DFT results

DFT (r2SCAN) run on tetragonal K2HgSiSe4 (space group I-42m), +1.2% uniaxial strain along [001] finished: average strain perpendicular to the loading direction = -0.222 %
DFT (r2SCAN) run on wurtzite beryllia, -1% uniaxial strain along [11-20] finished: average strain perpendicular to the loading direction = 0.185 %
DFT (r2SCAN) run on tetragonal ordered Mg0.5Zn0.5Te (space group P-4m2), +1.2% uniaxial strain along [001] finished: average strain perpendicular to the loading direction = -0.438 %
DFT (r2SCAN) run on tetragonal Zr2AgAl (space group P4/mmm), +1.5% uniaxial strain along [110] finished: average strain perpendicular to the loading direction = -0.478 %
DFT (r2SCAN) run on trigonal SrCoO6Br (space group P312), +0.5% uniaxial strain along [0001] finished: average strain perpendicular to the loading direction = -0.087 %
DFT (r2SCAN) run on Ag2CuSiTe4 (space group I-42m), +3% uniaxial strain along [001] finished: average strain perpendicular to the loading direction = -1.276 %
DFT (r2SCAN) run on tetragonal Li5PS (space group P4/mmm), +0.8% uniaxial strain along [001] finished: average strain perpendicular to the loading direction = -0.192 %
DFT (r2SCAN) run on orthorhombic MnIr2 (space group Cmmm), +1.2% uniaxial strain along [010] finished: average strain perpendicular to the loading direction = -0.351 %
DFT (r2SCAN) run on rhombohedral Cd5SSe3Te (space group R3m), -1.2% uniaxial strain along [11-20] finished: average strain perpendicular to the loading direction = 0.416 %
hybrid DFT (HSE06) run on rhombohedral MgZn4Se2Te3 (space group R3m), +2% uniaxial strain along [1-100] finished: average strain perpendicular to the loading direction = -0.547 %
DFT (r2SCAN) run on Zn2SnGeN4 (space group I-4), +0.5% uniaxial strain along [001] finished: average strain perpendicular to the loading direction = -0.191 %
r²SCAN+D3(BJ) run on tungstenite (tungsten disulphide) (space group P63/mmc), -1% uniaxial strain along [1-100] finished: average strain perpendicular to the loading direction = 0.187 %
DFT (r2SCAN) run on rhombohedral In3Al2P2Sb3 (space group R3m), +3% uniaxial strain along [1-100] finished: average strain perpendicular to the loading direction = -0.779 %
DFT (r2SCAN) run on trigonal In2GaN3 (space group P-3m1), +1.5% uniaxial strain along [0001] finished: average strain perpendicular to the loading direction = -0.279 %
DFT-PBEsol run on VCo3Al2 (space group P4/mmm), +2.4% uniaxial strain along [001] finished: average strain perpendicular to the loading direction = -1.047 %
DFT (r2SCAN) run on tetragonal VPd7 (space group I4/mmm), +1% uniaxial strain along [110] finished: average strain perpendicular to the loading direction = -0.321 %
DFT-PBEsol run on rhombohedral Sc2InGaN4 (space group R3m), +1.6% uniaxial strain along [0001] finished: average strain perpendicular to the loading direction = -0.291 %
DFT (r2SCAN) run on GeSi5 (space group I-4m2), -0.8% uniaxial strain along [001] finished: average strain perpendicular to the loading direction = 0.214 %
DFT (r2SCAN) run on MgSe (space group R3m), -1.6% uniaxial strain along [1-100] finished: average strain perpendicular to the loading direction = 0.547 %
DFT (r2SCAN) run on Cu2Al3 (space group P-3m1), +1% uniaxial strain along [11-20] finished: average strain perpendicular to the loading direction = -0.248 %
DFT (r2SCAN) run on β-tellurium trioxide, -1.6% uniaxial strain along [0001] finished: average strain perpendicular to the loading direction = 0.703 %
DFT (r2SCAN) run on Al2PAs (space group P-4m2), -1.2% uniaxial strain along [001] finished: average strain perpendicular to the loading direction = 0.396 %
DFT (r2SCAN) run on trigonal Al3PSb2 (space group P3m1), +1.6% uniaxial strain along [0001] finished: average strain perpendicular to the loading direction = -0.327 %
DFT (r2SCAN) run on tetragonal digallium pentatelluride (space group I4/m), -2.4% uniaxial strain along [001] finished: average strain perpendicular to the loading direction = 0.686 %
DFT (r2SCAN) run on tetragonal PtPdNi2Si2 (space group P4mm), +1.6% uniaxial strain along [001] finished: average strain perpendicular to the loading direction = -0.552 %
DFT (r2SCAN) run on vanadium aluminum carbide MAX phase (space group P63/mmc), +4.5% uniaxial strain along [1-100] finished: average strain perpendicular to the loading direction = -0.914 %
DFT (r2SCAN) run on hexagonal zirconium dialuminide (space group P6/mmm), -1.5% uniaxial strain along [1-100] finished: average strain perpendicular to the loading direction = 0.405 %
r²SCAN+D3(BJ) run on 1T-ZrTe2 (space group P-3m1), +1.5% uniaxial strain along [1-100] finished: average strain perpendicular to the loading direction = -0.324 %
DFT (r2SCAN) run on GaSnSb (space group P-3m1), +1.5% uniaxial strain along [1-100] finished: average strain perpendicular to the loading direction = -0.348 %
DFT (r2SCAN) run on chalcopyrite zinc silicon phosphide, -3% uniaxial strain along [110] finished: average strain perpendicular to the loading direction = 0.678 %
hybrid DFT (HSE06) run on alpha-cristobalite silicon dioxide (space group P41212), +2% uniaxial strain along [001] finished: average strain perpendicular to the loading direction = 0.249 %
DFT (r2SCAN) run on rhombohedral Cd2Be2S3Se (space group R3m), -1% uniaxial strain along [1-100] finished: average strain perpendicular to the loading direction = 0.290 %